Crystal & Symmetry & Functional & Result \\
\hline
hexagonal ScRh₆SiAs₃ & P-6m2 & r2SCAN & mean atomic volume 14.9 Å³ per atom \\
Ca2Zn5Ga & Cmcm & r2SCAN & mean Ca Bader volume 14.3 Å³; mean Zn Bader volume 19.7 Å³; mean Ga Bader volume 28.6 Å³ \\
rhombohedral CaNi₂Si & R-3m & r2SCAN & real part ε1 of the complex permittivity for 633 nm light -1.5; imaginary part of the dielectric function at 633 nm 9.5 \\
Sc2RuZn3 & P63/mmc & r2SCAN & hyperbolic bandwidth 0.00 eV; average interband contribution to Im(ε) in the 800–2500 nm range 36 \\
orthorhombic Na₂YbMoO₄(PO₄) & Ibca & r²SCAN shifted to the HSE06 gap & index of refraction for a-polarized light (589 nm) 1.63; refractive index n along [010] at λ = 589 nm 1.68; n (E ∥ c, λ = 589 nm) 1.65 \\
monoclinic strontium acetylide (SrC₂) & C2/m & r2SCAN & calculated min. direct gap 3.02 eV \\
orthorhombic RbPrNb₂O₇ & Imma & r2SCAN & DOS effective mass md* of the conduction band 1.5 m₀; effective density of states in the conduction band at 300 K 4.6e+19 cm⁻³; gap to the next-higher conduction band 0.03 eV; mh 6.4 m₀; hole density-of-states effective mass 14 m₀; Nv at 300 K 1.2e+21 cm⁻³ \\
monoclinic Hg₃VO₂F₆ & C2/m & r²SCAN+U+rVV10 & magnitude of CQ(O) 8.99 MHz; max. NQR freq. (O) 2.69 MHz \\
α-bismuth tetratitanate & - & r2SCAN & effective mass of holes in the b direction 1.0 m₀; effective mass of holes in the [101] direction 2.1 m₀; hole effective mass at 3° from [10−1] 36 m₀ \\
tetragonal Nb₈Co₂RhSb₄ & I-42m & r2SCAN & magnitude of CQ(Co) 7.71 MHz; max. NQR freq. (Co) 1.61 MHz; electric field gradient (EFG) Vzz at rhodium nuclei -4.61 ×10²¹ V/m²; electric field gradient asymmetry η at the rhodium nucleus 0.00; electric field gradient (EFG) Vzz at antimony nuclei 6.33 ×10²¹ V/m²; electric field gradient asymmetry η at the antimony nucleus 0.02 \\
NaCd2ZnF8 & Cmmm & r2SCAN & electric field gradient (EFG) Vzz at zinc nuclei -7.82 ×10²¹ V/m²; electric field gradient asymmetry η at the zinc nucleus 0.21; magnitude of CQ(Zn) 23.1 MHz; max. NQR freq. (Zn) 6.85 MHz \\
orthorhombic La₂YbH₈ & Immm & r2SCAN & ρλ along the worst axis 98.6 ×10⁻¹⁶ Ω m²; spin polarization of the current 2 % \\